barium copper arsenide BaCu$_4$As$_2$ (R$\bar{3}$m), (10$\bar{1}$1) slab | r²SCAN+rVV10 | surface energy per unit area 0.91 J m-2
hafnium gallium nitride Hf$_3$GaN (Cmcm) | r²SCAN+rVV10 | photon-energy span of the hyperbolic band 0.00 eV | chroma C* 4 | CIELAB lightness 75 | colour coordinate a* -1 | CIE 1976 colour parameter b* 4 | lowest plasma energy ħω_p over all polarisations 2.43 eV
barium iron oxide Ba$_2$FeO$_4$ (P2$_1$/c) | r2SCAN meta-GGA | density ρ 5.54 g/cc | energy above the lowest-energy combination of other phases 13 meV atom⁻¹ | energy of cohesion 5.31 eV atom⁻¹
Li-Pd-Al compound LiPdAl$_2$ (Fm$\bar{3}$m) | r2SCAN meta-GGA | lowest principal value of ρ$_e$-ph at 300 K from r2SCAN with any correction for spin-orbit interaction 5.80 uOhm cm
BaMg$_2$(PO$_4$)$_2$ (R$\bar{3}$) | DD-r²SCANH with spin-orbit coupling | calculated electronic band gap 9.72 eV
Mg$_2$Ga$_2$Te$_2$S$_3$ (P$\bar{3}$m1) | phonons at Γ and the response to a field (r²SCAN+rVV10) | static permittivity entered in the AMSET transport calculation 12.2 | ħω_po 34 meV
BaCd(CO$_3$)$_2$ (R$\bar{3}$) | r2SCAN meta-GGA | magnetization M 0.00 μB per atom
LiGaTeS (I2$_1$2$_1$2$_1$) | r2SCAN meta-GGA | bulk modulus B$_0$ 37 GPa
rock-salt KBr (Fm-3m) | a fit to the RPA's screening (on r²SCAN's bands) | inverse screening length μ 1.20 Å⁻¹
ordered HoGe0.25Si0.75 (Pmm2, No. 25) | r²SCAN, from the optical spectrum | free-carrier plasma frequency ω$_p$ 3.87 eV
Sc$_6$CP$_2$ (P2$_1$/c) | r2SCAN meta-GGA | ΔH$_f$ -0.99 eV atom⁻¹
Ta-Nb-Rh compound Ta$_6$Nb$_5$Rh (Immm), (0 1 1) slab | DFT (PBEsol) | workfunction 3.94 eV
BiSiTe3 (P-31m) | AMSET without the carriers' screening of phonons (r²SCAN's bands fitted to HSE06's, with spin-orbit coupling) | μ$_e$ (AMSET, 600 K) 126 cm²/(V s) | AMSET power factor at 600 K and optimal electron doping 4.9 μW/(cm K²) | AMSET thermopower at n = 10¹⁹ cm⁻³ and T = 600 K -178 μV K⁻¹ | peak n-type ZT at 600 K with an assumed lattice thermal conductivity 0.24 | electron drift mobility along the second-best axis at T = 600 K from AMSET 176 cm²/(V s) | Fröhlich scattering rate for electrons in the pristine material at 600 K 73.2 per ps
alpha-ZrPt, (1 1 0) slab | r²SCAN+rVV10 | workfunction 4.44 eV
magnesium orthotellurate (R$\bar{3}$) | G0W0 from r²SCAN, with spin-orbit coupling where it matters, averaged at 300 K, over all directions | direction-averaged hole mass from G0W0 5.89 m0
niobium gallium carbide Nb$_4$GaC$_3$ (P6$_3$/mmc) | isotropic Eliashberg theory in r²SCAN | isotropic Eliashberg T$_c$ 0.6 K